Computed values

Task: estimate the r2SCAN + SOC result for holes in tetragonal ordered AgIn$_{0.5}$Al$_{0.5}$Te$_{2}$ (#82) (remark: The undoped crystal's own electrons and holes change the coefficient by 10 μV/K or more up to 10¹⁸ per cm³ at 900 K, and the second set's often at heavier doping and lower temperature too. Those values hang on the gap, and on giving electrons and holes the same relaxation time. r2SCAN usually makes a gap too narrow. HSE06 gives these bands a gap of 1.32 eV).
Answer: Seebeck coefficient at 600 K and a carrier concentration of 1e+18 cm⁻³ 575 μV/K, Seebeck coefficient at 600 K and a carrier concentration of 1e+19 cm⁻³ 379 μV/K, Seebeck coefficient at 600 K and a carrier concentration of 1e+20 cm⁻³ 198 μV/K and Seebeck coefficient at 600 K and a carrier concentration of 1e+21 cm⁻³ 72 μV/K

Task: estimate the r2SCAN result for orthorhombic TiRuSi (#62).
Answer: per-axis rms displacement of Ti atoms from equilibrium at 0 K 0.045 angstrom, per-axis rms displacement of Ru atoms from equilibrium at 0 K 0.032 angstrom and per-axis rms displacement of Si atoms from equilibrium at 0 K 0.046 angstrom

Task: estimate the r2SCAN result for ScIn3S6 (R3) (remark: without LO-TO splitting).
Answer: ω$_{max}$(Γ) 337 cm^-1

Task: estimate the HSE06 + SOC result for holes in matlockite-type SrBrF (#129).
Answer: Seebeck coefficient at 600 K and a carrier concentration of 1e+18 cm⁻³ 742 μV/K, Seebeck coefficient at 600 K and a carrier concentration of 1e+19 cm⁻³ 544 μV/K, Seebeck coefficient at 600 K and a carrier concentration of 1e+20 cm⁻³ 350 μV/K and Seebeck coefficient at 600 K and a carrier concentration of 1e+21 cm⁻³ 181 μV/K